DFT results

1. Ti$_3$NbFe$_2$ in P4/mmm, no. 123: DFT-LDA V/N 13.6 Å3/atom
2. Rh$_3$Al$_3$Si in R-3m, no. 166: DFT (PBEsol) V/N 14.4 Å3/atom
3. Cu$_4$AlInS$_6$ in Cm, no. 8, +2% [001] uniaxial strain: DFT (PBEsol) average DOS within approximately ±0.4 eV of the Fermi level 0.500 states/eV per atom, E$_{strained}$ − E$_{unstrained}$ 1.789 meV per atom, stress along the uniaxial loading direction (positive for tension) 1.553 GPa
4. BaSbSe$_2$F in P2$_1$/c, no. 14: rVV10 G$_{VRH}$ 8.61 GPa, polycrystalline Young's modulus (Hill) 23.41 GPa, polycrystalline Poisson's ratio ν (Hill average) 0.360
5. Nb5Mn4Co in P4/mmm: r2SCAN meta-GGA net magnetic moment μ 0.18 μB/atom
6. C$_{20}$H$_{16}$ in P-1, no. 2, at 3 gigapascals: rVV10 (remark: doubtful) m$_e$* 3.22 mₑ
7. Cu$_2$Se$_3$ in R-3m, no. 166: rVV10 (remark: doubtful: the cell is unstable against strain in DFT) elastic stiffness constant C$_{11}$ 111.0 GPa, elastic stiffness constant C$_{12}$ 53.03 GPa, elastic stiffness constant C$_{13}$ 51.52 GPa, elastic stiffness constant C$_{33}$ 88.01 GPa, elastic stiffness constant C$_{44}$ -76.70 GPa
8. Y$_3$Li$_4$Ge$_4$ in Immm, no. 71, using the Y$_3$Cu$_4$Ge$_4$ cell parameters: r2SCAN meta-GGA mean NN distance 2.635 angstrom, ⟨d⟩ from the Li site to its 5 NNs 2.533 angstrom
9. ReCo$_3$ in P6$_3$/mmc, no. 194: LDA+SOC largest atomic spin magnetic moment 0.000 μB
10. Ta4MoSe10 in R3m: rev-vdW-DF2 average DOS within approximately ±0.4 eV of the Fermi level 0.537 states/eV per atom
11. Co3Ni5 in P4/mmm: DFT (PBEsol) (remark: doubtful) magnetocrystalline anisotropy energy (positive for an easy axis) 0.040 meV per atom, uniaxial magnetocrystalline anisotropy constant K$_u$ (positive for easy axis) 0.616 MJ/m³
12. BaCaIn2Bi4 in Imma, on the lattice of BaCaMg2Bi4: BEEF-vdW (remark: doubtful) average DOS within approximately ±0.4 eV of the Fermi level 0.623 states/eV per atom